First-principles data

TaW2Mo (space group Immm, No. 71) / EAM (force field) (remark: without LO-TO splitting) / ω_max(Γ) 239 1/cm
Sc3Ga (space group Pm-3m, No. 221) / MS-PBEl (remark: doubtful: it includes the strain energy of another functional's geometry) / formation enthalpy -0.29 eV per atom